Mg₂PtAg₃O₆, (010) film, about 14 Å thick ({11-20} on the underlying hexagonal axes), with Sr for the outermost Mg
functional: PBEsol
calculated band gap: 0.00 eV

CsRb₂Au₃As₂ (space group R-3m, rhombohedral)
functional: rev-vdW-DF2
calculated band gap: 1.23 eV

La₂Pd₆Al (space group R-3m, rhombohedral)
functional: LDA
calculated band gap: 0.00 eV

TiTa₄Mo₅(101) slab (space group P4/mmm, tetragonal), 9.4 Å film
functional: HSE03
calculated band gap: 0.00 eV

Ga₁₂Te₅SeS₄ (space group P2/m, monoclinic)
functional: r2SCAN
calculated band gap: 0.00 eV

Pd₄Au₅(110) slab (space group I4/mmm, tetragonal), 12.0 Å film
functional: HISS
calculated band gap: 0.00 eV

KNaLaNbO₅(100) slab (space group P4/nmm, tetragonal), 8.6 Å film
functional: HSE12s
calculated band gap: 4.30 eV

Rh8Pt (space group I4/mmm), (110) surface, 11.4 Å film
functional: TM
calculated band gap: 0.00 eV

Cd2OSe (space group Cmc21), (110) surface, 3.6 Å film
functional: HSEsol
calculated band gap: 2.92 eV

InSnI₃(110) slab (space group C2/m, monoclinic), 12.9 Å film
functional: HSE06
calculated band gap: 2.44 eV

SnGeB₄O₆F₄ (space group Cm, monoclinic)
functional: rev-vdW-DF2
calculated band gap: 4.73 eV

Y2SiSe (space group I41/amd)
functional: MS0
calculated band gap: 0.00 eV

LaBrI2 (space group Cmcm), sheet, 1 layer
functional: LDA
calculated band gap: 2.38 eV

Li₂TeF₆(10-11) slab (space group P-31m, trigonal), 9.6 Å film
functional: PBEsol
calculated band gap: 4.12 eV

CsGaSe2 (space group C2/c)
functional: LDA
calculated band gap: 2.20 eV

FeCoNi₃(001) slab (space group Cmcm, orthorhombic), 6.9 Å film
functional: r2SCAN
calculated band gap: 0.00 eV

La2CrAl3 (space group P63/mmc), (10-10) surface, 14.8 Å film
functional: r2SCAN
calculated band gap: 0.00 eV

TiVMoCo(110) slab (space group P4mm, tetragonal), 8.5 Å film
functional: HSE06
calculated band gap: 0.00 eV

Zn₄SSe₃(11-20) slab (space group P3m1, trigonal), 7.9 Å film
functional: HSE06
calculated band gap: 3.29 eV

RuPb₂ (space group P4₂/mnm, tetragonal)
functional: HSE06
calculated band gap: 0.00 eV

RbMoPO₅Cl (space group P4/nmm, tetragonal)
functional: HSE06
calculated band gap: 2.51 eV

Mg3Zn9Al2 (space group Immm), (001) surface, 11.7 Å film
functional: HSE06
calculated band gap: 0.00 eV

PdZn₅(010) slab (space group Amm2, orthorhombic), 4.2 Å film
functional: HSE06
calculated band gap: 0.00 eV

In₄GeS₃(100) slab (space group Pmmn, orthorhombic), 13.9 Å film
functional: vdW-DF3-opt2
calculated band gap: 0.00 eV